Calculated properties

Task: estimate the r²SCAN+SOC result for VPtGa(100) (space group I4mm, tetragonal) (9.7 Å thick layer).
Answer: work function 4.33 eV

Task: estimate the v2-sregTM result for the (101) surface of PdSe (space group P42/mmc) (6.3 Å film).
Answer: electron affinity 4.88 eV

Q: What does r²SCAN give for a neutral zinc interstitial (Zn_{i}) in ZnInGaSe3Te (space group P1, triclinic) (35 atoms/cell)?
A: The largest shift of a host atom is 0.278 Å.

Q: What does LDA give for LaY2ScIn4(10-10) (space group R-3m, rhombohedral) (7.6 Å thick layer)?
A: The density of states within about 0.2 eV of the Fermi level is 0.832 states/eV per atom.